Simulation summary

When the (101) surface of Y8Al (I4/mmm) (8.7 Å film) is calculated with HSE (remark: doubtful: it includes the strain energy of another functional's geometry), the specific surface energy is 1.03 J m⁻².

When WAlO4(100) (Cmmm, orthorhombic) (12.7 Å thick) is calculated with WC (remark: doubtful: it includes the strain energy of another functional's geometry), the specific surface energy is 2.35 J m⁻².

We ran rev-vdW-DF2 on pyrite-type GeN2(001) (Pa-3, cubic) (4.7 Å thick) and found that its specific surface energy is 1.89 J m⁻².

When the (101) surface of Pd2Cu (I4/mmm) (13.2 Å film) is calculated with r2SCAN+SOC (remark: doubtful: it includes the strain energy of another functional's geometry), the specific surface energy is 1.80 J m⁻².

We ran r2SCAN+rVV10 on RhSbO4(010) (P21/c, monoclinic) (9.2 Å thick) and found that its specific surface energy is 1.82 J m⁻².

When TaW2Mo(110) (Fm-3m, cubic) (4.5 Å thick) is calculated with AM05 (remark: doubtful: it includes the strain energy of another functional's geometry), the specific surface energy is 3.39 J m⁻².

We ran r²SCAN on Cd3Hg2SeTe4(100) (Imm2, orthorhombic) (4.6 Å thick) and found that its specific surface energy is 0.19 J m⁻².

When SrTiO3(11-20) (R-3, rhombohedral) (10.7 Å thick) is calculated with HSE, the specific surface energy is 0.55 J m⁻².

We ran r2SCAN+rVV10 on the (10-10) surface of Sr6Pt2Au (P-31m) (12.9 Å film) and found that its specific surface energy is 0.76 J m⁻².

We ran HSE on BaPtAl2(11-20) (R3m, rhombohedral) (4.4 Å thick) (remark: doubtful: it includes the strain energy of another functional's geometry) and found that its specific surface energy is 0.91 J m⁻².

When Sc2Cu2Sn(100) (Cmmm, orthorhombic) (8.3 Å thick) is calculated with GGA-PBEsol, the specific surface energy is 1.71 J m⁻².

When YMn2GeSi(100) (I4mm, tetragonal) (3.9 Å thick) is calculated with r²SCAN (remark: doubtful: it includes the strain energy of another functional's geometry), the specific surface energy is 1.73 J m⁻².

When Cs2CaCd2S4(010) (C2/m, monoclinic) (6.3 Å thick) is calculated with DFT-LDA (remark: doubtful: it includes the strain energy of another functional's geometry), the specific surface energy is 0.65 J m⁻².

When the (100) surface of Rh2Pt (I4/mmm) (4.1 Å film) is calculated with MACE-MPA-0 (machine-learned potential), the specific surface energy is 2.13 J m⁻².

When Nb2ZnAl3(10-10) (P63/mmc, hexagonal) (13.3 Å thick) is calculated with r2SCAN+SOC, the specific surface energy is 2.01 J m⁻².

When the (010) surface of ZrPdSn (Pnma) (6.8 Å film) is calculated with vdW-DF3-opt2 (remark: doubtful: it includes the strain energy of another functional's geometry), the specific surface energy is 1.63 J m⁻².